First-principles data

EuIrAl4Si2 [P4/mmm] / HSE06 hybrid DFT / mean density of states in a window of roughly ±0.4 eV centred on EF: 0.202 states/eV per atom / spin polarisation in the vicinity of the Fermi level: 6.31 % / largest local magnetic moment (spin contribution): 6.931 Bohr magnetons
Cs4KCuO2Se [P4/mmm], point defect I_Se, sublattice concentration 1/4 / DFT (PBEsol) / substitution energy E_sub: 0.13 eV
Mg3LaRh8 [Cm], neutral Rh vacancy (site 2 of 4), 36-atom cell, from the pure elements / DFT (PBEsol) / defect formation enthalpy ΔHf: 1.33 eV
Hf3RhCo2 [P4/mmm], (110) surface, 8.9 Å film / r2SCAN meta-GGA / average nearest-neighbor distance ⟨dNN⟩: 2.634 Å / slab thickness between the outermost nuclei: 6.910 Å / shortest interatomic contact: 2.507 Å
AgIn12Bi6 [R-3], (10-11) surface, 16.2 Å film / DFT (PBEsol) (remark: doubtful: the cells may differ in a second way, such as a distortion that only some of them made, so their differences needn't come from the stated change) / surface energy γ: 0.36 J/m²
In3Ga2Al3P8 [Cm], point defect Tl_In (site 2 of 3), sublattice concentration 1/6 / DFT (PBEsol) (remark: doubtful: it relaxed to a cell whose proportions differ from the given one's by over 8%) / calculated widest gap in the density of states around EF: 1.194 eV / calculated energy gap between occupied and unoccupied states: 1.194 eV
Co2NiAg [I4/mmm] / PET-OMat-S (machine-learned potential) / elastic stiffness c44: 75.56 GPa / Poisson's ratio (Hill): 0.355
CdZn7O8 [P3m1], neutral point defect V_O (site 5 of 8), 64-atom simulation cell, with respect to the elemental phases / DFT-LDA (remark: doubtful: it includes the strain energy of another functional's geometry) / defect formation enthalpy ΔHf: 4.62 eV